| formula | system | functional | remark | shortest edge length of the pseudo-cubic unit cell [Å] | intermediate pseudocubic lattice parameter [Å] | max(a_pc, b_pc, c_pc) [Å] |
|---|---|---|---|---|---|---|
| Ba-doped m-HfO2 (P21/c), 3.12 cat% Ba, with 1.56% compensating O vacancies | film constrained in plane to the (111) net of the polar phase, biaxially strained by +1%, own lowest-energy orientation, alloy modeled by one Hf31BaO63 SQS | r2SCAN+rVV10 | not checked against measurements | 4.924 | 5.091 | 5.288 |
| antipolar orthorhombic Pbca HfO2 with a barium cation fraction of 6.25% and a compensating oxygen-vacancy concentration of 3.12% of O sites | fully relaxed Hf30Ba2O62 supercell, one special quasi-random structure | LDA | not checked against measurements | 4.943 | 5.061 | 5.220 |
| monoclinic (P21/c) HfO2 with La on 6.25% of the cation sites, Y on 6.25% of the cation sites and compensating vacancies on 3.12% of the O sites | stress-free, one quasi-random Hf28La2Y2O62 cell | r2SCAN | not checked against measurements | 5.156 | 5.227 | 5.322 |
| P42/nmc HfO2 containing 1.56% uncompensated V_O per O site | coherent with the polar phase's (111) plane at 0% biaxial strain, in its own energetically preferred orientation, Hf32O63 simulation cell | LDA | not checked against measurements | 4.998 | 4.999 | 5.111 |
| t-HfO2:Ca (P42/nmc) with 3.12% Ca on the cation sublattice and 1.56% charge-compensating V_O on the O sublattice | film constrained in plane to the (111) net of the polar phase, biaxially strained by -1%, own lowest-energy orientation, alloy modeled by one Hf31CaO63 SQS | r2SCAN+rVV10 | not checked against measurements; the tetragonal cell is distorted, and is tetragonal only on average | 5.063 | 5.064 | 5.160 |
| antipolar orthorhombic Pbca ZrO2 with an aluminum cation fraction of 6.25% and a compensating oxygen-vacancy concentration of 1.56% of O sites | film constrained in plane to the (111) net of the polar phase, biaxially strained by -1%, own lowest-energy orientation, alloy modeled by one Zr30Al2O63 SQS | r2SCAN | not checked against measurements | 5.042 | 5.080 | 5.223 |
| Ca-doped m-HfO2 (P21/c), 3.12 cat% Ca, with 1.56% compensating O vacancies | fully relaxed Hf31CaO63 supercell, one special quasi-random structure | PBEsol | not checked against measurements | 5.109 | 5.180 | 5.283 |
| Y-doped m-ZrO2 (P21/c, 12.5% cation substitution, charge-compensating vacancies at 3.12% of O sites, dopants sequentially filling neighboring cation planes normal to the polar-phase b axis) | fully relaxed Zr28Y4O62 supercell | LDA | not checked against measurements | 5.134 | 5.196 | 5.254 |
| t-HfO2:Sc (P42/nmc) with 18.8% Sc on the cation sublattice and 4.69% charge-compensating V_O on the O sublattice | fully relaxed Hf26Sc6O61 supercell, one special quasi-random structure | LDA | not checked against measurements; the tetragonal cell is distorted, and is tetragonal only on average; nearer to cubic than to tetragonal | 5.011 | 5.014 | 5.024 |
| scandium-doped ZrO2 in the polar Pca2_1 phase, Sc on 6.25% of cation sites with compensating V_O on 1.56% of O sites | film constrained in plane to the (111) net of the polar phase, biaxially strained by -1%, own lowest-energy orientation, alloy modeled by one Zr30Sc2O63 SQS | r2SCAN+rVV10 | not checked against measurements | 5.047 | 5.077 | 5.235 |
| Sm-doped m-HfO2 (P21/c), 12.5 cat% Sm, with 3.12% compensating O vacancies | fully relaxed Hf28Sm4O62 supercell, one special quasi-random structure | PBEsol | not checked against measurements | 5.158 | 5.212 | 5.312 |
| tetragonal (P42/nmc) Hf0.5Zr0.5O2 with Al on 6.25% of the cation sites and compensating vacancies on 1.56% of the O sites | clamped to the polar phase's (111) plane at +3% biaxial strain, in its own lowest orientation, one quasi-random Hf15Zr15Al2O63 cell | r2SCAN | not checked against measurements; the tetragonal cell is distorted, and is tetragonal only on average | 5.100 | 5.115 | 5.252 |
| tetragonal (P42/nmc) HfO2 co-doped with Y on 6.25% and Ti on 3.12% of the cation sites, with compensating vacancies on 1.56% of the O sites | fully relaxed Hf29Y2TiO63 supercell, one special quasi-random structure | LDA | not checked against measurements | 5.028 | 5.028 | 5.075 |
| antipolar orthorhombic HfO2 (Pbca) with 12.5% of the cations replaced by Ta and 6.25% of the anions by N | fully relaxed Hf28Ta4O60N4 supercell, one special quasi-random structure | LDA | not checked against measurements | 4.933 | 4.997 | 5.163 |
| germanium-doped ZrO2 in the polar Pca2_1 phase, Ge on 6.25% of cation sites | film constrained in plane to the (001) net of the polar phase, biaxially strained by -3%, own lowest-energy orientation, alloy modeled by one Zr30Ge2O64 SQS | r2SCAN | not checked against measurements | 4.901 | 5.159 | 5.365 |
| tetragonal (P42/nmc) HfO2 with Sc on 6.25% of the cation sites and Nb on 6.25% of the cation sites | stress-free, one quasi-random Hf28Sc2Nb2O64 cell | r2SCAN | not checked against measurements | 5.059 | 5.065 | 5.211 |
| monoclinic Hf0.5Zr0.5O2 (P21/c) alloyed with Y and Ta at 12.5% and 12.5% of the metal sites, respectively | fully relaxed Hf12Zr12Y4Ta4O64 supercell, one special quasi-random structure | PBEsol | not checked against measurements | 5.125 | 5.212 | 5.290 |
| tetragonal (P42/nmc) HfO2 with Eu on 12.5% of the cation sites and compensating vacancies on 3.12% of the O sites | stress-free, one quasi-random Hf28Eu4O62 cell | HSE06 | not checked against measurements; the tetragonal cell is distorted, and is tetragonal only on average | 5.136 | 5.136 | 5.155 |
| titanium-doped ZrO2 in the polar Pca2_1 phase, Ti on 6.25% of cation sites | film constrained in plane to the (111) net of the polar phase, biaxially strained by +1%, own lowest-energy orientation, alloy modeled by one Zr30Ti2O64 SQS | r2SCAN+rVV10 | not checked against measurements | 5.056 | 5.080 | 5.298 |
| tetragonal (P42/nmc) Hf0.5Zr0.5O2 with Y on 12.5% of the cation sites and compensating vacancies on 3.12% of the O sites | clamped to the polar phase's (111) plane at -2% biaxial strain, in its own lowest orientation, one quasi-random Hf14Zr14Y4O62 cell | r2SCAN+rVV10 | not checked against measurements | 5.084 | 5.115 | 5.128 |
| P42/nmc Hf0.5Zr0.5O2 containing 1.56% uncompensated V_O per O site | film constrained in plane to the (001) net of the polar phase, biaxially strained by -2%, own lowest-energy orientation, alloy modeled by one Hf16Zr16O63 SQS | LDA | not checked against measurements | 4.897 | 5.093 | 5.120 |
| tetragonal (P42/nmc) ZrO2 with Ce on 12.5% of the cation sites | clamped to the polar phase's (001) plane at 0% biaxial strain, in its own lowest orientation, one quasi-random Zr28Ce4O64 cell | r2SCAN | not checked against measurements | 5.123 | 5.133 | 5.323 |
| t-Hf0.5Zr0.5O2:Ba (P42/nmc) with 3.12% Ba on the cation sublattice and 1.56% charge-compensating V_O on the O sublattice | fully relaxed Zr16Hf15BaO63 supercell, one special quasi-random structure | r2SCAN | not checked against measurements; the tetragonal cell is distorted, and is tetragonal only on average | 5.121 | 5.124 | 5.176 |
| Zn-doped m-Hf0.5Zr0.5O2 (P21/c), 3.12 cat% Zn, with 1.56% compensating O vacancies | film constrained in plane to the (111) net of the polar phase, biaxially strained by 0%, own lowest-energy orientation, alloy modeled by one Zr16Hf15ZnO63 SQS | PBEsol | not checked against measurements; the monoclinic phase is strongly distorted | 5.066 | 5.171 | 5.385 |